{"formula": "KNaMg2Ge4O10F2", "sg": "#12", "xc": "SevenNet-l3i5 (machine-learned potential)", "formation energy [eV per atom]": -2.17}
{"formula": "Hg4Se2STe", "sg": "#38", "xc": "Stillinger-Weber (force field)", "shear modulus (Hill average) [GPa]": 18.04, "Young's modulus (Hill average) [GPa]": 48.50, "highest zone-centre vibration of the computed cell [cm⁻¹]": 323.9, "energy of mixing from Hg4S3Te and Hg4Se3Te in the Amm2 structure [meV/atom]": 4.426, "Poisson's ratio (Hill average)": 0.344, "longitudinal speed of sound in a polycrystal [km/s]": 3.059}
{"formula": "Co2NiGe2 (cobalt nickel germanide)", "sg": "#160", "case": "[11-20] axis strained uniaxially by -0.8%", "xc": "DFT (r2SCAN)", "volume [Å³ per atom]": 11.7}
{"formula": "Ba2CdO3 (barium cadmium oxide)", "sg": "#71", "xc": "SevenNet-0 (machine-learned potential)", "remark": "without LO-TO splitting", "highest zone-center phonon frequency [cm⁻¹]": 357}
{"formula": "HfZr2TaN4 (hafnium zirconium tantalum nitride)", "sg": "#156", "xc": "rev-vdW-DF2", "density of states within about 0.2 eV of the Fermi level [states/eV per atom]": 0.342}
{"formula": "In2GaN3 (indium gallium nitride)", "sg": "#164", "case": "[0001] axis strained uniaxially by -0.75%", "xc": "DFT (r2SCAN)", "volume [Å³ per atom]": 11.5}
{"formula": "InTaO4 (indium tantalum oxide)", "sg": "#65", "case": "+4.5% biaxial strain parallel to (001), zero out-of-plane strain", "xc": "DFT (PBEsol)", "energy relative to the unstrained cell [meV/atom]": 52.43, "mean in-plane stress, positive in tension [GPa]": 14.05}
{"formula": "CdZn4S2Te3", "sg": "#160", "case": "+1.6% biaxial strain parallel to (10-10), zero out-of-plane strain", "xc": "hybrid DFT (HSE06)", "remark": "without LO-TO splitting", "highest zone-center phonon frequency [cm⁻¹]": 310}